According to PBE+U, La8Ni2V2O17 [C2] has a unit cell dimension a of 11.31 Å, a lattice parameter b of 11.21 Å, a c-axis lattice parameter of 6.873 Å and a ∠(a, c) of the conventional cell of 113.7 degrees.